According to transition-state theory on RPBE//r2SCAN+rVV10, the reaction GeCl4(g) → GeCl3* + Cl* (dissociative adsorption) at two top atoms that surface each other across a trough (bare Si and bare Si) on H-terminated Si(110) except at the reaction site (periodic surface cell, 1.25 nm²) (remark: r2SCAN+rVV10 missed its lab check on barriers) has a log10 of the rate of crossing the barrier in s⁻¹ (from the gas at 1 Torr, per free site, 400 °C) of -0.2, a log10 of the rate of crossing the barrier in s⁻¹ (from the gas at 1 Torr, per free site, 600 °C) of 0.4, a log10 of the rate of crossing the barrier in s⁻¹ (from the gas at 1 Torr, per free site, 800 °C) of 0.9 and a log10 of the rate of crossing the barrier in s⁻¹ (from the gas at 1 Torr, per free site, 1000 °C) of 1.2.
According to transition-state theory on rev-vdW-DF2//r2SCAN+rVV10, the reaction SiH3Cl(g) → SiH3* + Cl* (dissociative adsorption) at two neighbouring top atoms (bare Si and bare Si) on otherwise H-covered 4H-SiC(0001) (periodic surface cell, 0.98 nm²) (remark: r2SCAN+rVV10 missed its lab check on barriers; a spin crossing wasn't calculated; its electronic state is in doubt) has a log10 of the rate of crossing the barrier in s⁻¹ (from the gas at 1 Torr, per free site, 1100 °C) of 3.9, a log10 of the rate of crossing the barrier in s⁻¹ (from the gas at 1 Torr, per free site, 1350 °C) of 3.8 and a log10 of the rate of crossing the barrier in s⁻¹ (from the gas at 1 Torr, per free site, 1600 °C) of 3.9.